DFT results

Formula & Space group & Functional & Mean electron effective mass [m_e] \\
\hline
monoclinic C$_{13}$H$_{17}$BrClNO$_2$ & P2$_1$ & r2SCAN+rVV10 & 3.60 \\